Calculated properties

1. Mn3Nb6O11 (space group P-3m1), neutral Ar in an interstitial position, 40-atom supercell, elemental reference states: DFT (r2SCAN) (remark: not the ground state) defect formation enthalpy ΔH_f 5.45 eV
2. Au2Pd9Pt (space group P4/mmm), neutral vacant Pd site (site 3 of 4), 24-atom supercell, elemental reference states: r2SCAN+SOC (remark: doubtful: it includes the strain energy of another functional's geometry) defect formation enthalpy ΔH_f 1.09 eV
3. AsMnOSc (space group P4/nmm), neutral vacant Mn site, 32-atom supercell, elemental reference states: DFT-PBEsol defect formation enthalpy ΔH_f 0.77 eV
4. Au2Sb2Sn (space group R-3m), neutral Cu in an interstitial position, 35-atom supercell, elemental reference states: SOGGA11 (remark: doubtful: it includes the strain energy of another functional's geometry) defect formation enthalpy ΔH_f 0.37 eV
5. Sc8RuCu2 (space group P-1), neutral Sc interstitial, 33-atom cell, from the pure elements: DFT-PBEsol defect formation enthalpy ΔH_f 2.59 eV
6. Al5As3Sb2 (space group R3m), neutral Al-on-Sb antisite (site 2 of 2), 40-atom cell, from the pure elements: MS2 (remark: doubtful: it includes the strain energy of another functional's geometry) defect formation enthalpy ΔH_f 2.05 eV
7. Al2S3 (space group R-3), neutral vacant Al site (site 2 of 3), Al-rich environment, 70 atoms per supercell: DFT-PBEsol defect formation enthalpy ΔH_f 6.12 eV
8. InNiRhZr (space group F-43m), neutral vacant Rh site, 32-atom supercell, elemental reference states: SCAN+rVV10 (remark: doubtful: it includes the strain energy of another functional's geometry) defect formation enthalpy ΔH_f 1.29 eV